First-principles data

Hf₀.₅Zr₀.₅O₂ (orthorhombic) between two W(001) contacts, W atom (bonded to 1 H at 1.85 Å and 10 W at 2.70 to 3.24 Å; bonded to the added H; 3.1 Å into the electrode from the electrode's outer plane that the polarization points towards) at interstitial H (3.0 Å into the electrode from the electrode's outer plane that the polarization points towards) in a stack by DFT-r2SCAN (remark: one small model of the interface) -> Bader charge of W (ground state) 0.12 e